Computed values

Q: What does PBE give for InGaAl2N4 in P-42m?
A: The hole effective mass (harmonic mean over directions) is 0.457 m₀.

Q: What does PBEsol give for CuAu-ordered GaP0.5As0.5 in No. 115?
A: The hole effective mass (harmonic mean over directions) is 0.143 m₀.

Task: estimate the r2SCAN result for PbZrO3 in No. 221 (in the PbTiO3 lattice).
Answer: hole effective mass (harmonic mean over directions) 0.406 m₀

Q: What does PW91 give for ScBi2AlO6 in No. 146 (remark: doubtful)?
A: The hole effective mass (harmonic mean over directions) is 2.093 m₀.

Q: What does LDA give for CsKMgSe2 in No. 115 (at 1.5 GPa) (remark: doubtful)?
A: The hole effective mass (harmonic mean over directions) is 1.171 m₀.

Q: What does PBEsol give for ordered PbS0.25Te0.75 in No. 6 (remark: doubtful)?
A: The hole effective mass (harmonic mean over directions) is 0.135 m₀.

Q: What does PBEsol give for Hf2ZrTiO8 in No. 6 (remark: doubtful)?
A: The hole effective mass (harmonic mean over directions) is 1.448 m₀.

Task: estimate the PBEsol result for Mg3CdZn2S6 in No. 156.
Answer: hole effective mass (harmonic mean over directions) 0.605 m₀, G_VRH 20.90 GPa, Young's modulus E in the Hill approximation 56.57 GPa, elastic constant C11 93.80 GPa and elastic constant C12 52.72 GPa